Simulation summary

bare TiN(100), reaction [C4H9S]* + Mo(PhEt)2 → [C4H9S]Mo(PhEt)* + PhEt (Mo(PhEt)2 = bis(ethylbenzene)molybdenum) at a full inhibitor layer of butanethiol (bound by BuSH → C4H9S* + ½ H2; 5.6 per nm²), less one molecule per cell,, 1.78 nm² cell / rev-vdW-DF2//r²SCAN+rVV10 (remark: not checked against measurements; a product has no bond to the surface, and might desorb; a structure isn't fully relaxed; the reference layer relaxed to a lower form) / reaction energy including product desorption, relative to the separated reactants: 1.64 eV
loss of OH from Ru(OH)2 to give Ru(OH) in the gas phase / PBE0-D3(BJ)//ωB97X-D3(BJ) (remark: not checked against measurements) / bond strength (BDE, 0 K): 3.94 eV
InGaZnO4 (amorphous, quench rate = 270 K/ps), O atom (neighbours Zn at 1.92 Å (which has 3 O), Zn at 1.93 Å (4 O), Zn at 1.94 Å (5 O), Zn at 2.19 Å (5 O); 3.39 Å from the defect) at an O vacancy (charge +1; the missing O was bonded to 1 In, 1 Ga and 2 Zn; nearest metals Ga at 1.6 Å, Zn at 2.1 Å, In at 2.3 Å, Zn at 2.7 Å and Ga at 3.4 Å) / r²SCAN (remark: not checked against measurements; a learned potential made the glass; the structure isn't a minimum in HSE06; this form is never the stable one in HSE06) / ¹⁷O isotropic hfcc: -26.8 MHz / ¹⁷O hyperfine tensor eigenvalue closest to zero: -16.9 MHz / principal value of A(¹⁷O) with the second-largest magnitude: -17.0 MHz / oxygen-17 principal hyperfine parameter A of largest magnitude: -46.7 MHz
Ta in Im-3m, Ta migration by the vacancy mechanism, self-diffusion / PBEsol on r²SCAN geometries (remark: not checked against measurements) / migration energy for three-dimensional diffusion: 0.80 eV
gaseous BeBr, name: beryllium monobromide / binary-encounter-Bethe (BEB) theory on Hartree-Fock orbitals with an ωB97M-V threshold (remark: not checked against measurements) / σ_max (total electron-impact ionization): 6.32 Å² / electron impact energy at maximum σ_ion: 56 eV
low quartz (O2Si), Sb substituting for Si, charge 0, spin 1/2, about C1 symmetry, nucleus: O with 1 Si at 1.63 Å and 1 Sb at 1.99 Å, 1.99 Å from the atom with the most spin / PBEsol on HSE06 geometries (remark: the sign means little, as η is near 1) / e²qQ/h for ¹⁷O: 4.54 MHz
amorphous indium-gallium oxide (1:1 In:Ga), O atom (of a hydroxyl; neighbours Ga at 1.89 Å (which has 4 O), In at 2.30 Å (6 O), In at 2.46 Å (5 O); H at 0.980 Å; 0.98 Å from the defect) at interstitial H (charge -1; as a hydroxyl; nearest metals Ga at 2.4 Å, In at 2.6 Å, In at 2.7 Å, Ga at 2.8 Å and Ga at 2.9 Å) / HSE06 ΔSCF on r²SCAN geometries (remark: a learned potential made the glass; the structure isn't a minimum in HSE06; metals trap two of the electrons, and in HSE06 such forms are almost never as stable as charge +1; includes a lasting rearrangement of the glass; without the cell's charged background, about 0.2 eV higher per unit of positive charge) / O 1s core-level binding energy shift relative to the O average in the defect-free film: 2.24 eV
hydrolytic scission, facilitated by aqueous H3PO4, of the silicon–nitrogen bond in SiH2(NH2)-NHSiH3 (a cluster representing hydrogen-rich nitride or polysilazane), associative pathway, 3 additional explicit waters, etchant concentration 1 mol/L / ωB97M-V/C-PCM//B3LYP-D4 (remark: this method missed its lab check) / ΔG(separated reactants → reactant complex) at 25 °C: 12.0 kJ/mol / G_rel of the 1st TS (forming Si–O bond, 25 °C, zero at separated reactants): 17.2 kJ/mol / G_rel of the 1st intermediate (adduct, T = 25 °C, referenced to separated reactants): -18.9 kJ/mol / Gibbs free energy of TS2 (2 H transfers) relative to the separated reactants at 25 °C: 16.4 kJ/mol / ΔG(separated reactants → adduct Int2) at 25 °C: -29.8 kJ/mol / relative Gibbs energy of the third transition state (Si-O bond formation, 25 °C, separated reactants = 0): -1.8 kJ/mol
polar orthorhombic (Pca21) ZrO2 with Al on 6.25% of the cation sites and compensating vacancies on 1.56% of the O sites, (111) film, +1% epitaxial strain, one Zr30Al2O63 SQS supercell / r²SCAN (remark: not checked against measurements) / mean strain-clamped static permittivity, electronic plus ionic: 29.4 / out-of-plane static relative permittivity of the film, strain-clamped: 30.9 / mean optical dielectric constant: 4.90 / static dielectric tensor component ε11 at fixed strain, with 1 along the long axis a: 21.6 / εb at fixed strain (static): 31.2 / low-frequency dielectric constant along [001], the polar axis, at constant strain: 35.3
a-In–Ga–Zn–O with cation ratio In:Ga:Zn = 1:3:6, Ga atom (neighbours O at 1.79, 1.84, 1.88 and 1.90 Å; nearest metal Zn at 2.75 Å; 6.15 Å from the defect) at an O vacancy holding one H (charge 0; as H on metal; the missing O was bonded to 1 Ga and 3 Zn; nearest metals Ga at 1.8 Å, Zn at 1.9 Å, Zn at 2.2 Å, Zn at 2.7 Å and Zn at 3.3 Å) / LAK on r²SCAN geometries (remark: a learned potential made the glass; this form is never the stable one in HSE06) / s contribution to the local spin moment in the PAW sphere: 0.003 electrons / p component of the local spin magnetization in the PAW sphere: 0.003 electrons / local d spin magnetization in the PAW sphere: 0.001 electrons
free-standing α-Ga2O3(01-12) slab (corundum, R-3c) with 3 cation layers, indexing cell: 5.0 × 5.0 × 13.4 Å, adsorbates: none / one-shot HSE06 on r²SCAN+rVV10 orbitals and geometries (remark: not checked against measurements; the k-mesh can miss a band edge) / surface ionization potential on the side where the vacuum level lies higher: 8.52 eV / lower of the two faces' vacuum levels minus the valence band edge energy: 7.13 eV / electron affinity Eea of the termination with the higher vacuum energy: 4.93 eV / E_vac − E_CBM on the side where the vacuum level is lower: 3.54 eV / theoretical energy gap (counting any surface states): 3.59 eV
dissociation of adsorbed C2H5 into adsorbed C2H4 and H on Pt(111) / optB88-vdW//rev-vdW-DF2 (remark: the same calculation in rev-vdW-DF2 missed its lab check) / energy barrier for the surface reaction from the adsorbed initial state: 0.73 eV